## CrPd4Au4 (space group I4/mmm), neutral B interstitial, 27-atom cell
PBEsol results
remark: not the ground state
density of electronic states g(E) within roughly 0.4 eV on either side of the Fermi level: 0.652 states/eV per atom
spin polarization P close to the Fermi level: 40.90 %
maximum local spin moment: 3.182 Bohr magnetons

## NbAu2 (space group P6/mmm)
HSE06 results
density of electronic states g(E) within roughly 0.4 eV on either side of the Fermi level: 0.257 states/eV per atom

## orthorhombic Sc4IrAl3 (space group Pmmm), Va_Al (q = 0) (next to 6 Al and 8 Sc), 32-atom simulation cell
r2SCAN+SOC results
density of electronic states g(E) within roughly 0.4 eV on either side of the Fermi level: 0.445 states/eV per atom

## orthorhombic zirconium monogermanide (ZrGe) (space group Pnma), Hf_Zr, 1 in every 16 substituted
LDA results
remark: doubtful: the average over energy may be far from the value at the Fermi level itself, and can even change the other way
density of electronic states g(E) within roughly 0.4 eV on either side of the Fermi level: 0.325 states/eV per atom